Pb2NiN2 (I4/mmm) by DFT (PBE) => average DOS within approximately ±0.2 eV of the Fermi level 0.736 states/eV per atom
Ga2S2Te (I4/mmm, #139) by DFT (PBE) => average DOS within approximately ±0.2 eV of the Fermi level 0.651 states/eV per atom
SnSi3C2Ge2 (P3m1, #156) by r²SCAN+rVV10 => average DOS within approximately ±0.2 eV of the Fermi level 0.174 states/eV per atom
κ-Fe3AlC by r2SCAN meta-GGA => average DOS within approximately ±0.2 eV of the Fermi level 0.762 states/eV per atom, DOS spin polarization near EF -53.32 %, largest atomic spin magnetic moment 2.106 μB